First-principles data

PBEsol ΔSCF on r2SCAN+rVV10 geometries predicts that an O atom (in a molecule with no bond to the surface; bonded to H and C; donating an H bond to N) of intact adsorbed HCOOH on β-Si3N4(0001) with 6.0 NH2 and 6.0 NH per nm² (coverage 0.67 per nm²) (remark: its lab check passed, but had no case like this) has an EB(O 1s) (adsorbate-free surface E_vac = 0, calibrated to one experimental line) of 537.08 eV.
r2SCAN-D4//ωB97X-D3(BJ) predicts that electron-induced ion-pair dissociation of gaseous B₂Br₄ into BBr₂⁺ and BBr₂⁻ (parent molecule: diboron tetrabromide) (remark: not checked against measurements) has a thermodynamic threshold energy at 0 K of 9.83 eV.
r2SCAN+rVV10//rev-vdW-DF2 predicts that atomic I adsorbed on Ni/Si-terminated NiSi(111) precovered with 1.9 (Cp) per nm² (surface cell area 1.54 nm²) (remark: the same calculation in rev-vdW-DF2 missed its lab check on clean surfaces; the clean surface's cell may differ in width) has an E_ads − E_ads(clean surface), positive if weaker of -0.17 eV.
DFT (r2SCAN) gives an O atom (bonded to 3 Ga; 2.61 Å from the defect) at an O vacancy holding one H (charge -1; as H on metal; the missing O was bonded to 3 Ga; nearest metals Ga at 1.1 Å, Ga at 1.6 Å, Ga at 2.5 Å, Ga at 3.1 Å and Ga at 3.4 Å) in amorphous Ga2O3 (remark: not checked against measurements; a learned potential made the glass; metals trap two of the electrons, and in HSE06 such forms are almost never as stable as charge +1; without the cell's charged background, about 0.2 eV higher per unit of positive charge; with the core hole its sign may differ) a ΔEB(O 1s, initial state) with respect to the pristine-film O average of -0.11 eV and an initial-state O 1s core-level binding energy shift relative to the same atom in the defect-free structure of 0.02 eV.
r2SCAN+rVV10 with PBEsol's Born charges and ε∞ predicts that the perovskite phase of LaScO₃ ((111) film at 0% biaxial strain, space group Pnma, pseudocubic axes a ≤ b ≤ c, single domain at 0 K and fixed strain) (remark: not checked against measurements; functionals give different space groups) has an average static dielectric constant of 30.4, a static dielectric constant perpendicular to the film of 29.7, an εs along a of 30.1, a static dielectric constant along b of 30.6 and a zero-frequency relative permittivity for E ∥ c of 30.6.
DFT (r2SCAN) gives the asymmetric 71° grain boundary (0 0 1)/(-2 0 1) in δ-Ni2Si a radius of the largest sphere containing no nuclei of 1.96 Å.
DD-r2SCAN gives a pair made of the N vacancy and a H interstitial defect in wurtzite gallium(III) nitride (space group P6₃mc) (ground-state configuration in each charge state) (remark: not checked against measurements) a relaxation volume in charge state 0 of 1.7 Å^3, a biaxial strain coefficient of the formation energy, (001) plane, tensile strain positive, charge state q = 0 of -61 meV/%, a minimum ∂E_form/∂ε over orientations, uniaxial tension along [100] with lateral relaxation, charge state 0 of -41 meV/% and a rate of change of the formation energy with uniaxial-stress tensile strain along [100], q = 0, highest value over orientations of 20 meV/%.
harmonic transition-state theory on RPBE//rev-vdW-DF2 predicts that the reaction CHNH2* → CNH2* + H* on Al/Sc-terminated Al3Sc(111) has a base-10 logarithm of the forward reaction rate constant in s⁻¹ at 200 °C of 1.8, a base-10 logarithm of the forward reaction rate constant in s⁻¹ at 300 °C of 3.9, a base-10 logarithm of the forward reaction rate constant in s⁻¹ at 400 °C of 5.4 and a lg(k_rev/s⁻¹) at 300 °C, site-normalised, unit coverages of 7.8.